[optB88-vdW] NaTaOCl4 [C2/m], sheet, 1 layer: average electron effective mass = 1.08 m_0
[rVV10] Bi2 I2 S1 Se1 [Pm, monoclinic], isolated sheet, number of layers: 2: average electron effective mass = 0.22 m_0
[PBEsol] Li1 Sc1 Te2 [Pnnm, orthorhombic]: average electron effective mass = 0.31 m_0
[r²SCAN] Al2 H2 O10 Se1 Te1 [C2, monoclinic]: average electron effective mass = 0.59 m_0
[GAM] Cd2 Pb8 S1 Se6 Te3 [Pm, monoclinic] (remark: doubtful): average electron effective mass = 0.17 m_0
[HSE06+D3(BJ)] Br4 Cl4 Hf1 Zr1 [P2, monoclinic] (remark: doubtful): average electron effective mass = 1.59 m_0
[PBEsol] Al3 As3 In2 P2 [C2, monoclinic]: average electron effective mass = 0.10 m_0
[PBEsol] Br1 Cl2 Cs1 Hg1 [P2_1/m, monoclinic]: average electron effective mass = 0.52 m_0